Formula, Symmetry, System, Method, Remark, Result
Y4Pt4Ga, C2/m, -, SevenNet-0 (machine-learned potential), -, formation energy per atom -1.20 eV per atom
tetragonal HgKPS4, I-4, -, r²SCAN+rVV10, doubtful: it relaxed to a cell whose proportions differ from the given one's by over 8%, cell volume per atom 29.2 Å³ per atom
orthorhombic Ni5Co4FeMn2, Pmm2, +3% biaxial strain in the (001) plane, r²SCAN, -, DOS within ~0.4 eV of E_F 0.793 states/eV per atom; spin polarization P close to the Fermi level -50.33 %; maximum site-projected spin moment 3.473 Bohr magnetons
rhombohedral Zn2Cd5Se7, R3m, -, r²SCAN, -, formation energy per atom -0.76 eV per atom